DFT results

LiGa(100) (Fd-3m)/BiCuS2(001) (Pnma) / r2SCAN+rVV10 / closest atomic contact across the interface: 2.30 Å / interfacial dipole: -1.20 eV
P-6m2 WC(10-10) on I4/mmm Ba3In2O6(001) / r2SCAN+rVV10 / closest atomic contact across the interface: 2.70 Å / interfacial dipole: 2.22 eV